First-principles data

Al4AsAu3BaSr [Pmm2] by MS-PBEl => density of states within about 0.2 eV of the Fermi level 0.477 states/eV per atom
fluorite-type PtSn2, ε_biax = -0.75% in the (111) plane by PBEsol => density of states within about 0.2 eV of the Fermi level 0.347 states/eV per atom, mean Fermi velocity 8.686 10⁵ m/s, energy relative to the unstrained cell 1.013 meV/atom, mean in-plane stress, positive in tension -0.880 GPa
In3Ga2PSb4 [Imm2] by PBEsol => density of states within about 0.2 eV of the Fermi level 0.043 states/eV per atom
intermetallic NbCo3NiAg [R3m], under 2 GPa by PBEsol => density of states within about 0.2 eV of the Fermi level 1.065 states/eV per atom, spin polarisation near the Fermi level -43.36 %, largest spin moment on one atom 0.847 μB
Hf3SSe3Te2 [P3m1] by LDA => density of states within about 0.2 eV of the Fermi level 0.222 states/eV per atom
C40 tantalum digermanide by LDA+SOC => density of states within about 0.2 eV of the Fermi level 0.370 states/eV per atom
Ag3C [P6322] by LDA => density of states within about 0.2 eV of the Fermi level 0.646 states/eV per atom
TiMoCu4Ag2 [P-4m2] by PBEsol => density of states within about 0.2 eV of the Fermi level 1.255 states/eV per atom, spin polarisation near the Fermi level 2.84 %, largest spin moment on one atom 1.211 μB
intermetallic Mn3Zn [R-3m] by LDA => density of states within about 0.2 eV of the Fermi level 1.191 states/eV per atom, mean Fermi velocity 2.576 10⁵ m/s, largest spin moment on one atom 0.000 μB
intermetallic Y3Rh2PtIn3 [P-62m] by TPSS (remark: doubtful) => density of states within about 0.2 eV of the Fermi level 0.617 states/eV per atom
intermetallic MoRu2Co [Pmm2] by LDA => density of states within about 0.2 eV of the Fermi level 0.883 states/eV per atom
intermetallic NiAgAl3 [Cm] by OFR2 => density of states within about 0.2 eV of the Fermi level 0.294 states/eV per atom
intermetallic ScNi4Zn [F-43m] by HSE06 => density of states within about 0.2 eV of the Fermi level 0.340 states/eV per atom
La2Fe2O3S2 [I4/mmm], +2.4% uniaxial strain along [110] by r2SCAN (remark: doubtful: two programs disagree under PBEsol) => density of states within about 0.2 eV of the Fermi level 0.272 states/eV per atom, spin polarisation near the Fermi level -99.87 %, uniaxial stress, positive in tension 3.883 GPa
intermetallic Ta2Cr3 [I4/mmm], at the lattice parameters of V2Cr3 by r2SCAN => density of states within about 0.2 eV of the Fermi level 0.541 states/eV per atom
CSi2Ti2V2 [Cm] by SCAN => density of states within about 0.2 eV of the Fermi level 0.593 states/eV per atom